We ran scalar-relativistic r2SCAN on a free pair of neutral scandium and rhodium atoms (lab energies for Rh on stationary Sc, classical scattering off the repulsive wall of the lowest electronic state found) (remark: not checked against measurements) and found that its nuclear stopping cross section (at 329 eV) is 508 eV Å², its nuclear stopping cross section (at 987 eV) is 990 eV Å², its nuclear stopping cross section (at 3289 eV) is 1870 eV Å² and its nuclear stopping cross section (at 9867 eV) is 2830 eV Å². We ran r2SCAN-D4//ωB97X-D3(BJ) on the gas-phase dissociative ionization e⁻ + GaMe → Ga + CH3⁺ + 2 e⁻ (remark: not checked against measurements) and found that its thermochemical threshold energy at 0 K is 12.65 eV. We ran CCSD(T)//ωB97X-D3(BJ) on the gas-phase bond fission of CHCl2Br yielding CHCl2 + Br (remark: not checked against measurements) and found that its bond dissociation energy at 0 K is 2.49 eV. We ran PBE0-D3(BJ)//ωB97X-D3(BJ) on the gas-phase ion-pair formation e⁻ + SnMe3(OMe) → SnMe2(OMe)⁺ + CH3⁻ + e⁻ (remark: not checked against measurements) and found that its thermochemical threshold energy at 0 K is 9.41 eV. We ran RPBE on rescaled rev-vdW-DF2 geometries on Cu substituting for one Al atom in the top layer of Al/Rh-terminated RhAl(110) (remark: the same calculation in rev-vdW-DF2 missed its lab check on pure metals) and found that its substitution energy (Cu taken from solid Cu, Al returned to solid Al) is 1.72 eV and its segregation energy (from the like site 4.3 Å deep, negative if this site is favored) is -0.05 eV. We ran r2SCAN on an O atom (bonded to 3 In and 1 Zn; 2.97 Å from the defect) at interstitial H (charge +1; as a hydroxyl; nearest metals Zn at 2.4 Å, In at 2.6 Å, Ga at 2.6 Å, In at 2.8 Å and In at 3.1 Å) in amorphous In-Ga-Zn oxide (In:Ga:Zn = 5:1:3) (remark: not checked against measurements; a learned potential made the glass; without the cell's charged background, about 0.2 eV higher per unit of positive charge; with the core hole its sign may differ) and found that its initial-state O 1s binding-energy shift (relative to its element's mean in the defect-free film) is 0.09 eV and its initial-state O 1s binding-energy shift (relative to the same atom without the defect) is 0.18 eV. We ran CCSD(T)//ωB97X-D3(BJ) on the electron-induced heterolytic cleavage TeO2Cl → TeO2⁺ + Cl⁻ in the gas phase (remark: not checked against measurements; spin-contaminated) and found that its thermochemical threshold energy at 0 K is 8.35 eV. We ran r2SCAN with semicore states on an O atom (bonded to 2 In, 1 Ga and 1 Zn at 1.97 to 2.54 Å) in InGaZnO4 in the amorphous phase (sample 5, generated by quenching, no defect introduced) (remark: such values missed their lab check; a learned potential made the glass) and found that its quadrupole coupling C_Q of ¹⁷O is 1.71 MHz. We ran HSE06 on tetragonal (P42/nmc) Hf0.5Zr0.5O2 with Mn on 9.38% of the cation sites and compensating vacancies on 4.69% of the O sites (stress-free, one quasi-random Zr15Hf14Mn3O61 cell) (remark: the same calculation in r2SCAN+rVV10 missed its lab check; the tetragonal cell is distorted, and is tetragonal only on average; linear only in small fields) and found that its mean static permittivity (at fixed strain) is 32.0, its lowest principal static permittivity (at fixed strain) is 24.9, its middle principal static permittivity (at fixed strain) is 28.7 and its highest principal static permittivity (at fixed strain) is 42.4. When the second transition state for cleavage of the Si–O bond in the SiO2 cluster model Si(OH)3-OSiH3 by OH⁻ in water (2 further explicit waters, etchant at 1 mol/L, associative path; at this point: Si-O breaks) is calculated with B3LYP-D4/C-PCM, the Si-O distance (bond to the leaving group) is 2.199 Å and the magnitude of the imaginary frequency is 166 cm-1. We ran r2SCAN with half a core hole on an O atom (neighbours In at 2.11 Å (which has 6 O), In at 2.12 Å (4 O), Zn at 2.13 Å (4 O), In at 2.28 Å (3 O); 3.35 Å from the defect) at an O vacancy (charge 0; the missing O was bonded to 3 In; nearest metals In at 1.3 Å, In at 1.9 Å, In at 2.5 Å, In at 3.6 Å and In at 3.6 Å) in amorphous InGaZnO_x (In/Ga/Zn molar ratio 10/1/1) (remark: such values missed their lab check; a learned potential made the glass; includes a lasting rearrangement of the glass) and found that its shift of the onset of the O K-edge absorption (relative to the same atom without the defect) is 0.08 eV and its shift of the centroid of the O K-edge absorption (relative to the same atom without the defect) is -0.35 eV. When SiC (carborundum) (space group F-43m, cubic) (under uniaxial tension along [100], all other stress components relaxed) is calculated with PBEsol, the true tensile stress (at 1% tensile strain) is 3.25 GPa, the true tensile stress (at 2.5% tensile strain) is 8.28 GPa, the true tensile stress (at 5% tensile strain) is 17.1 GPa, the true tensile stress (at 7.5% tensile strain) is 26.1 GPa, the true tensile stress (at 10% tensile strain) is 35.3 GPa and the true tensile stress (at 12.5% tensile strain) is 44.4 GPa. We ran rev-vdW-DF2//r2SCAN+rVV10 on the reaction Cl* + H* → HCl(g) (recombinative desorption) at neighbouring atoms of two dimers in one row (Ge-Cl and Ge-H) on otherwise clean Ge(001)-2×1 (2.56 nm² cell) (remark: not checked against measurements) and found that its reaction energy (to the separated products) is 1.45 eV, its reaction energy (to the adsorbed products, before desorption) is 1.13 eV and its desorption energy of the gaseous product is 0.33 eV. We ran r2SCAN on vacancy-assisted diffusion of substitutional manganese on tantalum sites in θ-tantalum(III) nitride (path: the lowest for long-range travel within one plane) (remark: not checked against measurements) and found that its lowest principal value of the saddle's elastic dipole less the ground state's orientation average (positive if it expands the crystal) is 1.6 eV, its middle principal value of the saddle's elastic dipole less the ground state's orientation average (positive if it expands the crystal) is 2.4 eV and its highest principal value of the saddle's elastic dipole less the ground state's orientation average (positive if it expands the crystal) is 15.7 eV. We ran a collision-limit estimate on ωB97M(2)//PBE0-D3(BJ) on the gas-phase reaction [SrBr2]2 → 2 SrBr2 (remark: not checked against measurements) and found that its log10 of an upper bound on the high-pressure rate constant in s⁻¹ (200 °C) is -6.3, its log10 of an upper bound on the high-pressure rate constant in s⁻¹ (300 °C) is -1.8 and its log10 of an upper bound on the high-pressure rate constant in s⁻¹ (400 °C) is 1.3. We ran r2SCAN on vacancy-assisted diffusion of substitutional arsenic on carbon sites in cubic diamond (carbon) (path: the lowest for long-range travel, charge -1) (remark: depends on the cell's size; a rival form or path lies close; it may have changed its form; this method missed its lab check) and found that its migration barrier at -2% biaxial strain in the (001) plane in the most favourable orientation is 8.206 eV.